With DD-RSH-CAM, we obtain for a tantalum interstitial in 4H-CSi (space group P63mc) (remark: a lower state may be missing; spin-orbit coupling matters here, and is left out; less sure for a partly filled d or f shell; a charge may not be stable; an unsure finite-size correction; this method missed its lab check) an E(+4/+5) - E_VBM of 0.08 eV and an E_CBM - E(+4/+5) of 3.25 eV. Calculations on Hg on Al's site in wurtzite AlN (space group P63mc) (in its lowest form at each charge) with HSE06 (remark: not checked against measurements) yield an E(0/+1) - E_VBM of 0.58 eV, a pressure coefficient of the (+1/0) transition level relative to the valence band maximum of -1 meV/GPa and a pressure coefficient of the (+1/0) transition level relative to the conduction band, as depth below the CBM of 45 meV/GPa. With r²SCAN, we obtain for nitrogen on the oxygen site next to fluorine on the oxygen site in theta-Al2O3 (space group C2/m) (lowest formation energy configuration for each q) (remark: one charge would lose its carrier to a band; not checked against measurements) an E(-2/0) - E_VBM of 5.67 eV, a pressure coefficient of the (0/-2) transition level relative to the valence band maximum of 18 meV/GPa and a pressure coefficient of the (0/-2) transition level relative to the conduction band, as depth below the CBM of 27 meV/GPa. With r²SCAN, we obtain for As on N's site next to a vacancy of Ga in wurtzite GaN (space group P63mc) (net spin 1 μB at charge 0 and 0 μB at charge -1) (remark: the same atoms are lower as another defect; it has rearranged away from the named sites; one charge is never the lowest (negative U); this method missed its lab check) an E(-1/0) - E_VBM of 2.19 eV and an E_CBM - E(-1/0) of 0.17 eV. With HSE06, we obtain for O on Se's site in free-standing monolayer GeSe (puckered) (remark: the defect holds the carrier little better than the perfect sheet does; one charge is never the lowest in HSE06 (negative U); such values missed their lab check) an E(-1/0) - E_VBM of 1.91 eV, an E_CBM - E(-1/0) of 0.00 eV and an ε(0/-1) − E_vac of -3.21 eV. With HSE06, we obtain for tellurium on the oxygen site in monoclinic Ga2O3 (3-fold Ga-coordinated O site, mean distance 1.91 Å, total magnetic moment 1 μB for q = +1 and 0 μB for q = 0) (remark: one charge is never the lowest (negative U)) an E(0/+1) - E_VBM of 2.09 eV and an E_CBM - E(0/+1) of 2.12 eV. With r²SCAN, we obtain for a vacant nitrogen site in beta-N4Si3 (space group P63/m) (3-fold Si-coordinated N site, mean distance 1.73 Å, total magnetic moment 0 μB for q = +3 and 1 μB for q = +2) (remark: one charge is never the lowest (negative U); this method missed its lab check) an E(+2/+3) - E_VBM of 0.30 eV and an E_CBM - E(+2/+3) of 4.69 eV. Calculations on Hf on B's site in Al7BN8 (space group Cm) (an ordered alloy) with HSE06 (remark: spin-orbit coupling matters here, and is left out; less sure for a partly filled d or f shell; a lower state may be missing; the host's gap may be too narrow; this method missed its lab check) yield an E(-1/+1) - E_VBM of 4.52 eV and an E_CBM - E(-1/+1) of 0.53 eV. With HSE06, we obtain for a vacant hafnium site in monoclinic HfO2 (space group P21/c) (spin state with total moment 1 μB for defect charge -1 and 0 μB for defect charge -2, metastable form of the defect at charge -2) (remark: one charge is never the lowest (negative U)) an E(-2/-1) - E_VBM of 2.44 eV and an E_CBM - E(-2/-1) of 3.28 eV. With DD-RSH-CAM, we obtain for interstitial P in HfSiO4 (space group I41/amd) (remark: a lower state may be missing; an unsure finite-size correction; this method missed its lab check) an E(+3/+5) - E_VBM of 3.85 eV and an E_CBM - E(+3/+5) of 5.01 eV. With rev-vdW-DF2, we obtain for an N atom at an interstitial site inside a suspended 2H-WS2 monolayer (remark: the same atoms are lower as another defect; such values missed their lab check) an E(0/+1) - E_VBM of 0.01 eV, an E_CBM - E(0/+1) of 1.86 eV, an ε(+1/0) − E_vac of -5.92 eV, an E(-1/0) - E_VBM of 1.43 eV, an E_CBM - E(-1/0) of 0.43 eV and an ε(0/-1) − E_vac of -4.50 eV. With r²SCAN+rVV10, we obtain for an adatom of Se on free-standing monolayer WSe2 (2H) under 2% biaxial compression (remark: such values missed their lab check) an E(-1/0) - E_VBM of 1.88 eV, an E_CBM - E(-1/0) of -0.11 eV and an ε(0/-1) − E_vac of -3.39 eV. Calculations on a nickel interstitial in GaP with r²SCAN with HSE06 band edges (remark: a lower state may be missing; less sure for a partly filled d or f shell) yield an E(0/+1) - E_VBM of 0.47 eV and an E_CBM - E(0/+1) of 1.79 eV. With HSE06, we obtain for a vacancy of B beside an adatom of H in free-standing monolayer h-BN (remark: an unsure charge correction; a charge is only barely stable; such values missed their lab check) an E(-2/-1) - E_VBM of 5.66 eV and an ε(-1/-2) − E_vac of -0.91 eV. With G₀W₀@r²SCAN + r²SCAN relaxation energies, we obtain for carbon on the aluminum site in CuAu-ordered AlAs2Ga (space group P-4m2) (alloy with ordered site occupancies) (remark: not converged with the cell's size; not checked against measurements) an E(0/+1) - E_VBM of 1.40 eV and an E(-1/0) - E_VBM of 1.58 eV. Calculations on Te-substitutional Br in freestanding ML GaTe with rev-vdW-DF2 (remark: such values missed their lab check) yield an E(0/+1) - E_VBM of 1.11 eV, an E_CBM - E(0/+1) of 0.34 eV, an ε(+1/0) − E_vac of -4.38 eV, an E(-1/0) - E_VBM of 1.25 eV, an E_CBM - E(-1/0) of 0.20 eV and an ε(0/-1) − E_vac of -4.25 eV. Calculations on an aluminum interstitial in cubic O3Y2 with HSE06 (remark: a lower state may be missing; the carriers may be the host's own; a charge may not be stable; the host's gap may be too narrow; this method missed its lab check) yield an E(-1/0) - E_VBM of 5.09 eV and an E_CBM - E(-1/0) of 0.56 eV. With DD-RSH-CAM, we obtain for rhenium on the molybdenum site in 2H-MoS2 (space group P63/mmc) (remark: spin-orbit coupling matters here, and is left out; less sure for a partly filled d or f shell) an E(0/+1) - E_VBM of 0.93 eV and an E_CBM - E(0/+1) of 0.54 eV. With DD-RSH-CAM, we obtain for a tungsten interstitial in cubic diamond (C) (remark: a lower state may be missing; not converged with the cell's size; spin-orbit coupling matters here, and is left out; less sure for a partly filled d or f shell; a charge may not be stable; this method missed its lab check) an E(+1/+2) - E_VBM of 0.10 eV and an E_CBM - E(+1/+2) of 5.45 eV. With DD-RSH-CAM, we obtain for iron on the silicon site in alpha-quartz O2Si (space group P3221) (remark: less sure for a partly filled d or f shell; the host's gap may be too wide; this method missed its lab check) an E(0/+1) - E_VBM of 2.40 eV, an E_CBM - E(0/+1) of 8.53 eV, an E(-1/0) - E_VBM of 3.61 eV, an E_CBM - E(-1/0) of 7.31 eV, an E(-2/-1) - E_VBM of 9.60 eV and an E_CBM - E(-2/-1) of 1.32 eV. Calculations on platinum on the gallium site in GaInO4Zn (space group P2/m) (cation-ordered structure, total magnetic moment 1 μB for q = 0 and 0 μB for q = -1) with DD-r²SCAN yield an E(-1/0) - E_VBM of 2.96 eV and an E_CBM - E(-1/0) of 1.12 eV. With r²SCAN, we obtain for a vacant germanium site in zincblende GeSi (chemically ordered alloy, total spin moment of 1 μ_B in the -1 charge state and 2 μ_B in the -2 charge state) (remark: the same atoms are lower as another defect; the spin is unsure; this method missed its lab check) an E(-2/-1) - E_VBM of 0.61 eV and an E_CBM - E(-2/-1) of 0.16 eV. Calculations on Te-site Sb in free-standing 2H-MoTe2 single layer with r²SCAN+rVV10 (remark: such values missed their lab check) yield an E(0/+1) - E_VBM of -0.19 eV, an E_CBM - E(0/+1) of 1.36 eV, an ε(+1/0) − E_vac of -5.26 eV, an E(-1/0) - E_VBM of 0.39 eV, an E_CBM - E(-1/0) of 0.79 eV and an ε(0/-1) − E_vac of -4.69 eV. Calculations on an adatom of Pd on free-standing monolayer PdS2 (pentagonal) with r²SCAN+rVV10 (remark: such values missed their lab check) yield an E(0/+1) - E_VBM of -0.24 eV, an E_CBM - E(0/+1) of 1.67 eV, an ε(+1/0) − E_vac of -5.99 eV, an E(-1/0) - E_VBM of 1.52 eV, an E_CBM - E(-1/0) of -0.08 eV and an ε(0/-1) − E_vac of -4.24 eV. Calculations on nitrogen on the tellurium site in rhombohedral Sb2Te3 (Wyckoff position 6c, coordinated by 3 Sb at an average distance of 3.00 Å) with DD-RSH-CAM + a hydrogenic model with r²SCAN's band mass (remark: an unsure finite-size correction; spin-orbit coupling matters here, and is left out; this method missed its lab check) yield an E(-1/0) - E_VBM of 0.00 eV and an E_CBM - E(-1/0) of 0.28 eV. With DD-r²SCAN, we obtain for N on Ge's site next to interstitial O in diamond-cubic Ge (space group Fd-3m) (in its lowest form at each charge) an E(0/+1) - E_VBM of 0.07 eV, a pressure coefficient of the (+1/0) transition level relative to the valence band maximum of 40 meV/GPa and a pressure coefficient of the (+1/0) transition level relative to the conduction band, as depth below the CBM of 9 meV/GPa. With HSE06, we obtain for chromium on the scandium site in Al7N8Sc (space group Cm) (alloy with ordered site occupancies) (remark: less sure for a partly filled d or f shell; a charge may not be stable; the host's gap may be too narrow; this method missed its lab check) an E(-2/-1) - E_VBM of 5.18 eV and an E_CBM - E(-2/-1) of 0.20 eV. With r²SCAN, we obtain for N on O's site in amorphous In-Zn oxide (In:Zn = 2:1) (at an O site originally bonded to In at 2.05 Å, In at 2.11 Å, In at 2.13 Å) (remark: a learned potential made the glass; not checked against measurements, and a related check on crystals missed; one site in one model) an E(-1/+1) - E_VBM of 0.68 eV. Calculations on a carbon interstitial in AlSb with HSE06 (remark: a lower state may be missing; spin-orbit coupling matters here, and is left out; a charge may not be stable; this method missed its lab check) yield an E(-1/0) - E_VBM of 1.00 eV, an E_CBM - E(-1/0) of 0.75 eV, an E(-2/-1) - E_VBM of 1.16 eV and an E_CBM - E(-2/-1) of 0.59 eV. Calculations on a vacant gallium site in AsGa (lowest formation energy configuration for each q) with r²SCAN yield an E(-2/-1) - E_VBM of 0.35 eV, a pressure coefficient of the (-1/-2) transition level relative to the valence band maximum of -1 meV/GPa and a pressure coefficient of the (-1/-2) transition level relative to the conduction band, as depth below the CBM of 112 meV/GPa. Calculations on germanium on the zirconium site in HfO4Zr (space group P21) (alloy with ordered site occupancies) with r²SCAN with HSE06 band edges (remark: the host's gap may be too narrow; the carriers probably lie mostly on the host's atoms) yield an E(-2/0) - E_VBM of 3.78 eV and an E_CBM - E(-2/0) of 1.93 eV. Calculations on Ce on Zr's site in ZrO2 (space group P42/nmc) with r²SCAN with HSE06 band edges (remark: less sure for a partly filled d or f shell; the carriers may be the host's own; a charge may not be stable; the host's gap may be too narrow; not checked against measurements) yield an E(0/+2) - E_VBM of 1.15 eV and an E_CBM - E(0/+2) of 4.56 eV.